Computed values

Within HSE06 hybrid DFT, Rb4AsI (C2/m) (remark: doubtful: the gap is so narrow that the bands may be crossed or inverted) is found to have a calculated VBM–CBM gap of 0.1 eV. Within HSE06 hybrid DFT, the (11-20) surface plane of PdSn (P6_3/mmc) (6.1 Å slab) is found to have a calculated VBM–CBM gap of 0.0 eV. In experiments on bulk PdSn (B31, Pnma), the band gap is 0 eV (a metal, no gap). The (001) surface plane of Ca4Mg (I4/m) (10.0 Å slab) was studied in HSE06 hybrid DFT, where its calculated VBM–CBM gap equals 0.0 eV. Within rev-vdW-DF2, SrPtZn (P4/nmm) is found to have a calculated VBM–CBM gap of 0.0 eV.